First-principles data

| formula | symmetry | functional | remark | ΔE_mix vs. P4/mmm TaNi₂Al₃ and P4/mmm TaNi₂Ge₃ [meV per atom] |
|---|---|---|---|---|
| AlGe₅Ni₄Ta₂ | I4/mmm | r2SCAN meta-GGA | doubtful: the cell and its end members may not have kept one structure | -15.89 |